Simulation summary

- atomic N adsorbed on bare Re(0001), coverage 0.95 per nm²: vdW-DF2 (remark: the same calculation in r2SCAN+rVV10 missed its lab check) adsorption energy (negative if bound) -6.20 eV, binding energy relative to ½ N$_{2}$ (negative = more stable than ½ N$_{2}$) -1.09 eV
- SiH2CH3 adsorbed on Si-terminated MnP-type RhSi(011) (axes b < a < c) precovered with 20.2 Rh per nm², 1.58 nm² cell: optB88-vdW//rev-vdW-DF2 (remark: the same calculation in rev-vdW-DF2 missed its lab check on clean surfaces) formation energy relative to CH$_{4}$(g), SiH$_{4}$(g) and H$_{2}$(g) -2.36 eV, change in adsorbate binding energy from the clean surface (positive = weakened, negative = strengthened) -1.43 eV
- ordered Hf$_{0.5}$Zr$_{0.5}$O$_{2}$ (#7), silicon-for-hafnium substitution complexed with a fluorine-for-oxygen substitution, polar orthorhombic phase, Hf and Zr in alternate (001) planes, charge 0, spin 1/2, on the O site with 2 Hf and 1 Zr at a mean 2.11 Å, about C1 symmetry, nucleus: O with 1 Si at 1.68 Å, 1 Hf at 2.17 Å and 1 Zr at 2.37 Å, 1.68 Å from the atom with the most spin: r2SCAN on HSE06 geometries (remark: this charge is never the stable one; in a test radical the isotropic part was over 25% off the all-electron value) ¹⁷O hyperfine coupling (A$_{xx}$ + A$_{yy}$ + A$_{zz}$)/3 -78.9 MHz, anisotropic part b of the ¹⁷O hyperfine interaction (A∥ = a$_{iso}$ + 2b) -10.8 MHz
- monoclinic HfO2 (P21/c), Sr on Hf's site next to interstitial Li, net spin 0 μB at charge +1 and 1 μB at charge 0: DD-r2SCAN (remark: one charge is never the lowest (negative U)) offset ΔQ of the potential energy curve minima for charge states +1 and 0 7.90 amu^½ Å, largest shift in atomic position between the relaxed +1 and 0 charge states 1.51 Å